Calculated properties

SiO2 in C2 by DFT (r2SCAN) (remark: doubtful: it includes the strain energy of another functional's geometry) => heat of formation -2.88 eV per atom [experiment: SiO2 (alpha, P3121): formation enthalpy = -910.94 kJ/mol (298 K)]
Au₃Cu₄ in Imm2 by PET-OMAD-S (machine-learned potential) => heat of formation -0.02 eV per atom
CdSnGe₂O₇ in C2, -2.4% biaxial strain in (001), no Poisson relaxation by DFT (PBEsol) => theoretical band gap 2.03 eV
ordered InAs₀.₅Sb₀.₅ in P4̄m2 by PBE+D3 => volume 32.5 Å^3/atom
W₂Al₅N₇ in P6̄m2 by PET-OMat-S (machine-learned potential) (remark: without LO-TO splitting) => maximum zone-center phonon frequency (no LO-TO splitting) 717 cm⁻¹
PbBeS2 in I4/mcm by r2SCAN+rVV10 => heat of formation -0.77 eV per atom
AlBN2 in Pmc21, +3% uniaxial strain along [100], other dimensions held by DFT-LDA => energy relative to the unstrained structure 10.78 meV atom⁻¹, uniaxial normal stress (compression negative) 14.19 GPa
ordered Sn₀.₅Ge₀.₁Si₀.₄ in Imm2 by DFT (PBE) (remark: doubtful: the gap is so narrow that the bands may be crossed or inverted) => theoretical lowest direct band-gap energy E_dir 0.037 eV
cubic zirconium nitride by DFT (PBE) (remark: without LO-TO splitting) => maximum zone-center phonon frequency (no LO-TO splitting) 480 cm⁻¹
NaMnZr₂F₁₁ in C2/m by PBE+U => unit-cell edge length a 9.328 angstrom, lattice constant b 6.913 angstrom, cell parameter along the c axis 7.909 angstrom, interaxial angle β in the conventional cell 115.9 °
ZnHgSeTe in Pmm2, -1% biaxial strain in the (100) plane by Stillinger-Weber (force field) => volume 27.8 Å^3/atom
SrTi₂ZrO₆ in P4/mmm by MACE-MPA-0 (machine-learned potential) => volume 11.8 Å^3/atom
NiIBr, sheet, +4% biaxial strain in its plane by HSEsol => theoretical band gap 2.52 eV
WSeTe in P3̄m1 by DFT-LDA => heat of formation -0.32 eV per atom
Ti3CN2 in C2/m, Immm order by TPSS (remark: doubtful: it includes the strain energy of another functional's geometry) => energy relative to the C2/c ordering 1.284 meV atom⁻¹
CsInSe₃ in P2₁/c by DFT (PBE) => hole effective mass (harmonic mean over directions) 1.263 m₀